{"compound": "PtNi2B", "space_group": "Cmcm, no. 63", "system": "neutral V_Ni defect, 24-atom cell, from the pure elements", "method": "DFT-r2SCAN", "E_f [eV]": 0.98}
{"compound": "SrCuP", "space_group": "P63/mmc", "system": "S substituting for P, 1 in 8", "method": "DFT-r2SCAN", "lattice parameter along the a axis [Å]": 4.084, "unit-cell parameter c [Å]": 8.613, "average nearest-neighbor distance at the 3-coordinate dopant site [Å]": 2.493, "lattice volume change on a per-atom basis [%]": 0.058}
{"compound": "Co3PdNi", "space_group": "R3m, no. 160", "method": "MGGAC", "N(E) within ~0.2 eV of E_F [states/eV per atom]": 0.874, "spin polarization ratio near the Fermi energy [%]": -67.30, "largest local magnetic moment (spin contribution) [Bohr magnetons]": 1.981}
{"compound": "Ca3HfPd4", "space_group": "P4/mmm, no. 123", "system": "Ti_Hf defect, 1 in 4", "method": "r2SCAN+SOC", "N(E) within ~0.4 eV of E_F [states/eV per atom]": 0.498}
{"compound": "MgRhZn (001)", "space_group": "I4/mmm, no. 139", "system": "20.4 Å film", "method": "DFT-r2SCAN", "remark": "doubtful", "N(E) within ~0.2 eV of E_F [states/eV per atom]": 0.416}
{"compound": "LaAgF4 (101)", "space_group": "P4/mmm, no. 123", "system": "9.9 Å film", "method": "DFT-HSE06", "computed minimum direct band gap [eV]": 4.837}
{"compound": "In3Ga2As2Sb3 (100)", "space_group": "I-4m2, no. 119", "system": "8.7 Å film", "method": "DFT-PBEsol", "γ_surf [J/m2]": 0.48}
{"compound": "PbMnBr4", "space_group": "P2/m, no. 10", "method": "r2SCAN+D3(BJ)", "largest local magnetic moment (spin contribution) [Bohr magnetons]": 4.627}